Computed values

Q: What does r2SCAN meta-GGA give for Y substituting for Ba (10-fold site) in Ba3AlO5 [I4/mcm] (1 in 24) (remark: doubtful: the result may have an error that comes from the set-up or the analysis)?
A: The mean distance from the doped site to its 10 nearest neighbours is 2.762 Å.